* Ru3Rh3Pt (P6_3/m, no. 176): r²SCAN volume 13.9 Å³/atom